Computed values

| formula | space group | case | method | remark | result | measured |
|---|---|---|---|---|---|---|
| AlS3Sr2 | P2/c | - | DFT-r2SCAN | - | calculated band gap 1.5 eV | - |
| AgIn2O2(OH)4 | P-1 | - | DFT-HSE06 | - | calculated band gap 2.7 eV | - |
| Fe2I3Te | Cm | - | r²SCAN+U+rVV10 | the magnetic order is undecided | net magnetization 0.0 μ_B/atom | - |
| CaMn2GeN4 | Pc | - | DFT-r2SCAN | - | mass per unit volume 4.57 g/cm^3; decomposition energy ΔEd (compound minus competing phases) 160 meV/atom; cohesion energy 4.48 eV/atom | - |
| Cu2Nb | I4/mmm | - | DFT-r2SCAN | - | formation energy per atom 0.1 eV/atom | - |
| KLaGe | Pnma | - | DFT-r2SCAN | - | mean atomic volume 34 Å^3/atom | - |
| fluorite calcium fluoride | - | - | DFT-r2SCAN | - | formation energy per atom -4.2 eV/atom | formation enthalpy = -1215 kJ/mol (298.15 K) |
| BiMn3Zr2 | P6_3/mmc | - | DFT-r2SCAN | - | mass per unit volume 8.11 g/cm^3; decomposition energy ΔEd (compound minus competing phases) 86 meV/atom; cohesion energy 4.05 eV/atom; electronic density of states at the Fermi level N(EF) 0.52 per eV per atom | - |
| CrO7SiTe | P1 | - | r²SCAN+rVV10 | - | mean atomic volume 12 Å^3/atom | - |
| Hf2Li4S6Ti | P2_1/m | - | DFT-r2SCAN | - | formation energy per atom -1.5 eV/atom | - |
| GaHfMn3Nb | P6_3mc | (11-22) face | DFT-r2SCAN | - | surface formation energy 2.1 J/m2 | - |
| MgMn2Se3 | P6_3/mcm | - | DFT-r2SCAN | - | site magnetic moment (max.) 4.37 Bohr magnetons; magnetization 0.00 T; energetic preference for ferromagnetism over the lowest-lying alternative ordering -121 meV per magnetic atom | - |